DFT results

At the optB88-vdW level, RuMoGe₂ [#4] shows an atomic volume of 15.3 Å3/atom.
At the DFT-LDA level, an Ag-on-Ga substitution in zinc-blende GaSb [#216] (3.7% Ag doping) (remark: doubtful) shows a net spin magnetic moment per cell of 0.384 μ_B and a maximum local spin moment of 0.044 μ_B.
At the HSE level, a (001)-oriented ZrSrO₃ surface [#15] (8.3 Å thick) shows a theoretical E_gap of 5.00 eV.
According to r2SCAN+SOC, the (110) surface of NbW4Mo [Amm2] (7.8 Å film) (remark: doubtful: it includes the strain energy of another functional's geometry) has a γ_surf of 3.59 J/m^2.
According to GGA-PBEsol, the (010) surface of alpha-HGaO2 [Pnma] (7.4 Å film) has an EA of 4.12 eV.
According to MACE-MPA-0 (machine-learned potential), Ag₃La₅ [#123] has a C44 of 19.91 GPa, a Hill-averaged Poisson ratio of 0.301, a longitudinal wave speed cL in a polycrystal of 2.819 km/s, a transverse wave speed cT in a polycrystalline solid of 1.504 km/s and a ΘD (elastic) of 160.7 K.
According to v2-sregTM, a (100)-oriented AlPd₂Sr surface [#59] (8.6 Å thick) has a work function φ of 3.53 eV.
At the GGA-PBEsol level, Tl2WCl4Br2 [C2/m] shows a shortest interatomic distance of 2.345 Å.